With HSE06 hybrid DFT, we obtain for C on N's site next to a vacancy of Al in wurtzite AlN (space group P63mc) (net spin 0 μB at charge 0 and 1 μB at charge -1, in a metastable form at charge -1) (remark: it has rearranged away from the named sites; one charge is never the lowest (negative U); the same atoms are lower as another defect) a generalised configuration coordinate offset ΔQ between the 0 and -1 charge states of 1.11 amu^½ Å and a max. atomic displacement, 0/-1 of 0.09 Å. Calculations on an O atom (bonded to 3 In and 1 Zn; 3.21 Å from the defect) at interstitial H (charge +1; as a hydroxyl; nearest metals In at 2.5 Å, In at 2.6 Å, Zn at 2.6 Å, In at 2.7 Å and Zn at 2.7 Å) in amorphous In-Ga-Zn oxide (In:Ga:Zn = 5:1:3) with HSE06 on r²SCAN geometries (remark: such values missed their lab check; a learned potential made the glass) yield a ¹⁷O QCC (C_Q) of 1.98 MHz. With r²SCAN+rVV10, we obtain for a top Zr atom (originally bonded to 6 F; already out on the surface, 6.4 Å from its lattice site) carrying 4 acac (the surface has 4 F fewer) on fluorinated m-ZrO2(-111) with 18.0 F/nm² (on a reconstructed surface, cell area 1.33 nm²) (remark: a state may be metastable; crowded by its periodic images; the surface has many rebuilt forms, and lower ones may exist; the surface is metastable, as it has a lower form) a QTAIM charge of the Zr atom of 2.81 e, a total ligand charge from Bader analysis of -2.45 e, a Zr atom outward displacement of 0.00 Å, a shortest bond distance from the Zr atom to the surface of 2.15 Å and a residual coordination number of the Zr atom to the surface of 2. With r2SCAN meta-GGA, we obtain for an O atom (bonded to 3 Ga at 1.83 to 1.92 Å) in amorphous phase of In-Ga-Zn-O with 2:3:1 cation stoichiometry (non-defective cell, melt-quench realization 8) (remark: such values missed their lab check; a learned potential made the glass) a ¹⁷O QCC (C_Q) of 5.40 MHz and an EFG asymmetry parameter η of 0.22. With r2SCAN meta-GGA, we obtain for Ni on Mg's site in MgO (space group Fm-3m) (net spin 1 μB at charge +1 and 2 μB at charge 0) a generalised configuration coordinate offset ΔQ between the +1 and 0 charge states of 1.41 amu^½ Å and a max. atomic displacement, +1/0 of 0.15 Å. Calculations on B on Bi's site in BiSbTe3 (space group P2/m) (an ordered alloy, with the pure elements as reservoirs) with HSE06 hybrid DFT (remark: an unsure finite-size correction; not checked against measurements) yield a formation energy for E_F in the middle of the band gap of 2.14 eV, an energetically most favorable charge state, Fermi level halfway between VBM and CBM of 0.00 e and a defect formation energy at the valence band maximum (q = 0) of 2.14 eV. With DFT-LDA, we obtain for Pca2₁ ZrO2 with 3.12% Zn on cation sites, compensated by vacancies on 1.56% of O sites ((001)-oriented film at -2% biaxial strain, single Zr31ZnO63 special quasirandom structure, lowest unconstrained polarization-switching path found for 32 formula units) (remark: not checked against measurements; the path passes a structure below both polar states) a transition-state energy for polarization switching, relative to the initial polar state of 26.9 meV per formula unit. Calculations on an ordered monolayer of the carboxylic acid C7H6O2 (R-COOH → RCOO* + ½ H2, R = phenyl) on pristine (111) facet of Pt (surface density 4.28 molecules per nm², 2 in each cell) with rev-vdW-DF2 (remark: this kind of calculation missed its lab check; such tilts were far too large) yield a mean chain tilt from the substrate normal of 9 °. With r²SCAN+rVV10, we obtain for one CO2 molecule in amorphous SiO2 (low density) (one cell's bottleneck site, center-to-nearest-atom distance 2.91 Å in the unperturbed glass, closest contact pair O/O at 2.93 Å, evaluated at the saddle point) (remark: the glass is a bond-switching model; one of the path's saddles is unconfirmed, so the barrier may be too low; the top is approximate, as no saddle converged) an overall charge on the molecule by Bader partitioning of -0.02 e, a bond length (maximum over the molecule's bonds) of 1.169 Å, a maximum host-atom displacement of 0.43 Å and a deformation energy of the glass of 0.01 eV. Calculations on TaBr adsorbed on Si-terminated TaSi2(10-12) precovered with 3.9 Cl per nm² (1.53 nm² cell) with r²SCAN+rVV10//rev-vdW-DF2 (remark: the same calculation in rev-vdW-DF2 missed its lab check on clean surfaces; the layer rearranges into a higher form than its reference, and a lower one may exist) yield an E_f [reference phases: Ta(s), HBr(g), H2(g)] of -1.78 eV and a change in adsorption energy relative to the clean surface (positive = weaker binding) of 0.19 eV. Calculations on interstitial H in zinc-blende ZnTe (in the q = -1 charge state) with HSE06 hybrid DFT yield a 6th shortest H–Te interatomic distance of 3.17 Å. Calculations on the reaction 0.1071 Mo5Si3(s) + SiH3Cl(g) → 0.5357 MoSi2(s) + 1/4 SiCl4(g) + 3/2 H2(g) with r²SCAN+rVV10//rev-vdW-DF2 (remark: not checked against measurements) yield an electronic reaction energy ΔE_r of -0.62 eV, a ΔG_rxn (200 °C, each gas at 1 bar) of -0.92 eV, a ΔG_rxn (300 °C, each gas at 1 bar) of -0.98 eV and a ΔG_rxn (400 °C, each gas at 1 bar) of -1.04 eV. With optB88-vdW//rev-vdW-DF2, we obtain for the reaction Ru(chd)(CO)3* → Ru(cyclo[CH2CHCHCHCHCH])(CO)3* + H* on Ru(10-15) precovered with 1.2 chd per nm² (1.69 nm² cell, chd: 1,3-cyclohexadiene) (remark: the same calculation in rev-vdW-DF2 missed its lab check on clean surfaces' barriers; no saddle, as the path falls straight to the products) an apparent barrier along the proposed path, referenced to the gas-phase reactant of -3.38 eV. Calculations on an In atom (bonded to 4 O and 1 H; to 5 O without the defect; 1.95 Å from the defect) at an O vacancy holding one H (charge +1; as H on metal; the missing O was bonded to 1 In and 2 Ga; nearest metals Ga at 1.7 Å, In at 2.2 Å, Ga at 2.4 Å, In at 3.2 Å and Ga at 3.6 Å) in amorphous InGaO_x (In/Ga = 1/2) with HSE06 on r²SCAN geometries (remark: such values missed their lab check, which had only other elements; a learned potential made the glass) yield a ¹¹⁵In quadrupolar coupling constant C_Q of -100 MHz. With HSE06 hybrid DFT, we obtain for an O atom (bonded to 1 H at 0.99 Å, 1 Zn at 2.13 Å, 1 Hf at 2.20 Å and 1 In at 2.37 Å; bonded to the added H; 0.6 Å into the amorphous In3GaZn2O8 from the interface) at an O vacancy with added H (charge +3; 1.1 Å into the amorphous In3GaZn2O8 from the interface) in a stack of amorphous HfO2 on an amorphous In3GaZn2O8 substrate (remark: one small model of the interface; includes a wider rearrangement of the stack; atoms move off their sites; the passivant doesn't stay bonded at the defect) a ground-state O partial charge from intrinsic atomic orbitals of -0.87 e. Calculations on an In atom (bonded to 6 O; to 7 O without the defect; 2.33 Å from the defect) at an O vacancy (charge 0; the missing O was bonded to 1 In and 2 Ga; nearest metals Ga at 1.5 Å, Ga at 1.6 Å, In at 2.3 Å, Zn at 2.9 Å and Zn at 2.9 Å) in amorphous phase of In-Ga-Zn-O with 1:2:1 cation stoichiometry with r2SCAN meta-GGA (remark: not checked against measurements; a learned potential made the glass; with the core hole its sign may differ) yield an In 1s binding energy shift without final-state effects, relative to the In average in the defect-free film of 0.25 eV and an In 1s binding energy shift in the initial-state approximation, relative to the same atom without the defect of 0.25 eV.